Simulation summary

| compound | space group | case | theory | remark | result |
|---|---|---|---|---|---|
| CsBaCO3F | P-6m2 | - | SevenNet-l3i5 (machine-learned potential) | without LO-TO splitting | maximum zone-center phonon frequency (no LO-TO splitting) 1374 cm⁻¹ |
| Ba4Zn3AgGe4 | I-42m | - | GGA-PBEsol | - | ΔH_f -0.48 eV atom⁻¹ |
| InGa3P3Sb | P3m1 | - | PET-OMat-S (machine-learned potential) | - | volume per atom 24.4 Å³/atom |
| Mg3Zn3SnO8 | C2/m | - | GGA-PBEsol | - | bulk elastic modulus 141 GPa |
| CdHgZn2Te4 | Cm | -1% [100] uniaxial strain | r²SCAN | - | theoretical band gap E_g 0.84 eV |
| IGZO (InGaZnO4) | R3m | - | GGA-PBEsol | doubtful | static dielectric constant ε_0 11.5 |
| PbCd3S4 | I-42m | - | r²SCAN | - | static dielectric constant ε_0 10.4 |
| NbWRu6Si4 | I4/mmm | -1% [001] uniaxial strain | PET-OMAD-S (machine-learned potential) | - | volume per atom 13.1 Å³/atom |
| HfTi2GeO8 | Cmmm | - | r2SCAN+rVV10 | - | theoretical lowest direct band-gap energy E_dir 2.283 eV |
| KAuO2 | Cmcm | +1.5% biaxial strain in the (001) plane, other dimensions held | HSE | - | theoretical lowest direct band-gap energy E_dir 3.714 eV |
| BaCa3S4 | P4/mmm | P = 2 GPa | HSE | - | theoretical band gap E_g 3.05 eV |
| Ti3WCN3 | P4/mmm | - | r²SCAN | - | ρ_calc 8.139 g/cm^3; average nearest-neighbor distance 2.134 Å; a-axis length 4.270 Å; unit cell dimension c 4.268 Å; average nearest-neighbor distance at the 6-coordinate W site 2.135 Å |
| Re3N | P-6m2 | - | PET-OMat-S (machine-learned potential) | - | volume per atom 12.5 Å³/atom |
| Sr2OPo | P4/nmm | - | r²SCAN | - | a-axis length 4.838 Å; unit cell dimension c 9.652 Å; ρ_calc 5.883 g/cm^3; average nearest-neighbor distance 2.673 Å |
| Sc3Li2Zn | P4/mmm | - | MACE-MPA-0 (machine-learned potential) | - | shear modulus (VRH average) 22.84 GPa; modulus of elasticity (Hill average) 57.45 GPa; C11 59.24 GPa; C12 33.61 GPa; C13 29.83 GPa; C33 52.31 GPa |
| anti-CdI2-type dititanium oxide | P-3m1 | - | PBEsol+DMFT | - | maximum PM-phase persistent d-shell moment 0.080 μB; max. d-shell μ_inst 1.575 μB; quasi-particle mass in units of the bare band mass 1.221 |
| RbK2LaCl6 | R3 | - | r²SCAN | without LO-TO splitting | maximum zone-center phonon frequency (no LO-TO splitting) 243 cm⁻¹ |
| CdMoN2 | P63mc | - | r²SCAN | - | C33 421.5 GPa; C44 45.00 GPa; isotropic Poisson ratio (VRH) 0.307; longitudinal sound speed in the polycrystalline material 6.274 km s⁻¹; transverse sound velocity v_t of the polycrystalline aggregate 3.308 km s⁻¹; Debye characteristic temperature from elastic data 482.1 K |
| CaMnF6 | R-3 | -4.5% strain along the [0001] axis, no transverse cell relaxation | DFT-LDA | - | magnetic moment per atom 0.38 Bohr magnetons per atom |
| ZnN6 | P21/c | -1.5% [010] uniaxial strain | r2SCAN+D3(BJ) | - | lowest optical-branch frequency at the BZ center (negative for an imaginary mode) 35.00 cm⁻¹ |
| Zr3Ti3MgSe2 | P-62m | - | HSE | - | DOS near E_F (about ±0.2 eV) 0.270 states/eV per atom |
| Zr4Ta4ZnAu3 | I4mm | - | SOGGA | - | ΔH_f -0.28 eV atom⁻¹ |
| Zn2Sn2BiP2As | C2 | - | GGA-PBEsol | - | ΔH_f -0.06 eV atom⁻¹ |
| RbK2Cu3AsP | R3m | - | WC | doubtful: it includes the strain energy of another functional's geometry | alloy formation enthalpy from the R-3m parent compounds RbK2Cu3As2 and RbK2Cu3P2 -2.878 meV/atom |